DFT results

We ran r2SCAN on a neutral Cr monovacancy (VCr) (site 1 of 2) in Cr4FeMgO8 in Imm2, orthorhombic (28-atom cell) and found that its density of states within about 0.4 eV of the Fermi level is 0.156 states/eV per atom, its spin polarisation near the Fermi level is -18.45 %, its net spin moment of the cell is 6.988 μB and its largest spin moment on one atom is 3.765 μB. We ran r2SCAN+D3(BJ) on an As substitutional on Se (As_Se) (site 6 of 8) in Sn2VTiSe8 in P1, triclinic (1 in 16) and found that its density of states within about 0.4 eV of the Fermi level is 0.306 states/eV per atom, its spin polarisation near the Fermi level is 38.35 %, its net spin moment of the cell is 2.486 μB and its largest spin moment on one atom is 1.566 μB.